{"compound": "AlN (wurtzite), Ca content 16.7% and Si content 16.7% of cation sites", "system": "(0001) film, biaxial strain ε = -2%, one Al32Ca8Si8N48 quasirandom cell, no domain walls", "method": "LDA", "remark": "not checked against measurements; functionals disagree widely", "e33 [C m⁻²]": 0.96}
{"compound": "P42/nmc tetragonal HfO2, Tm on 12.5% of cation sites, compensating O vacancies on 3.12% of O sites", "system": "fully relaxed Hf28Tm4O62 supercell, one special quasi-random structure", "method": "r2SCAN+rVV10", "remark": "the tetragonal cell is distorted, and is tetragonal only on average; the cell is held, and may deform if free; the atoms moved further after the cell was relaxed, which leaves some stress; nearer to cubic than to tetragonal", "effective IR-active phonon frequency [1/cm]": 266}
{"compound": "a 3-layer stack of H-MoTe2 in AbA BcB AbA stacking", "system": "sites lettered from the bottom, anions in capitals, doped by two symmetric gates, carriers at 300 K, atoms held fixed", "method": "rev-vdW-DF2", "remark": "not checked against measurements", "fraction of holes in layer 1 from the bottom at p = 3×10¹³ cm⁻²": 0.26, "fraction of holes in layer 2 from the bottom at p = 3×10¹³ cm⁻²": 0.48, "fraction of holes in layer 3 from the bottom at p = 3×10¹³ cm⁻²": 0.26, "fraction of holes in layer 1 from the bottom at p = 1×10¹³ cm⁻²": 0.21, "fraction of holes in layer 2 from the bottom at p = 1×10¹³ cm⁻²": 0.58, "fraction of holes in layer 3 from the bottom at p = 1×10¹³ cm⁻²": 0.21}
{"compound": "diamond cubic Si", "space_group": "Fd-3m", "system": "Sb on Si's site next to interstitial C, charge +2, spin 1/2, about Cs symmetry, nucleus: Si with 4 Si at 2.29 to 2.36 Å, 3.39 Å from the atom with the most spin, mean of 2 alike", "method": "HSE06", "Voronoi spin population of the atom [electrons]": 0.039, "s-orbital spin population in the atom's PAW sphere [electrons]": 0.004, "PAW-sphere p spin population of the atom [electrons]": 0.017, "N_d↑ − N_d↓ in the atom's PAW sphere [electrons]": 0.001}